Computed values

1. ZrWC (zirconium tungsten carbide) (No. 156): RPBE average DOS within approximately ±0.2 eV of the Fermi level 0.524 states/eV per atom, ⟨vF⟩ 2.051 10⁵ m/s
2. TaWC (tantalum tungsten carbide) (No. 12), ε_biax = -3.6% in the (001) plane: DFT-PBE average DOS within approximately ±0.2 eV of the Fermi level 0.327 states/eV per atom, energy difference ΔE with respect to the unstrained lattice 73.75 meV atom⁻¹, ⟨σ∥⟩ (tension positive) -25.58 GPa
3. Pd₂Ni₂SiGe₃ (No. 6), ε_biax = +3.6% in the (001) plane: TPSS average DOS within approximately ±0.2 eV of the Fermi level 0.295 states/eV per atom
4. Sr2HfRuO6 (C2/m): DFT-PBE average DOS within approximately ±0.2 eV of the Fermi level 0.282 states/eV per atom, DOS spin polarization near EF -98.91 %
5. distrontium rhodate (No. 139): vdW-DF-cx average DOS within approximately ±0.2 eV of the Fermi level 0.604 states/eV per atom, DOS spin polarization near EF -11.14 %, maximum local spin moment 0.288 μ_B
6. IrGe (Pnma), +0.5% biaxial strain in the (001) plane: DFT-r2SCAN average DOS within approximately ±0.2 eV of the Fermi level 0.515 states/eV per atom, energy difference ΔE with respect to the unstrained lattice 0.618 meV atom⁻¹, ⟨σ∥⟩ (tension positive) 1.493 GPa
7. titanium (No. 191): rVV10 average DOS within approximately ±0.2 eV of the Fermi level 1.040 states/eV per atom, ⟨vF⟩ 2.118 10⁵ m/s
8. SnMoSe₄ (tin molybdenum selenide) (No. 10), fixed SnMoS₄ cell: vdW-DF average DOS within approximately ±0.2 eV of the Fermi level 0.598 states/eV per atom
9. CrWN2 (P-6m2), -1% biaxial strain in the (0001) plane: DFT (LDA) average DOS within approximately ±0.2 eV of the Fermi level 0.769 states/eV per atom, ⟨vF⟩ 3.550 10⁵ m/s, maximum local spin moment 0.000 μ_B
10. B2 MgY (Pm-3m): DFT-PBE average DOS within approximately ±0.2 eV of the Fermi level 1.234 states/eV per atom, ⟨vF⟩ 2.944 10⁵ m/s
11. SnCdS₂ (tin cadmium sulfide) (No. 123), under uniaxial strain of +1% in the [100] direction: DFT-PBEsol average DOS within approximately ±0.2 eV of the Fermi level 0.189 states/eV per atom, ⟨vF⟩ 6.659 10⁵ m/s, energy difference ΔE with respect to the unstrained lattice 0.312 meV atom⁻¹, stress along the uniaxial loading direction (positive for tension) 0.581 GPa
12. NbSnS₄ (niobium tin sulfide) (No. 164): PBE+D3(BJ) average DOS within approximately ±0.2 eV of the Fermi level 0.368 states/eV per atom